Calculated properties

Calculations on an O atom (bonded to 1 Ga and 2 Zn; to 1 In, 1 Ga and 2 Zn without the defect; 2.28 Å from the defect) at interstitial H (charge -1; as a hydroxyl; nearest metals Ga at 2.5 Å, Zn at 2.5 Å, Ga at 2.9 Å, Zn at 2.9 Å and Zn at 3.2 Å) in amorphous InGaZnO4 of low density (4.75 g/cm³) with HSE06 on r²SCAN geometries (remark: such values missed their lab check; a learned potential made the glass; metals trap two of the electrons, and in HSE06 such forms are almost never as stable as charge +1; includes a lasting rearrangement of the glass) yield a C_Q (e²qQ/h) of ¹⁷O of 4.75 MHz.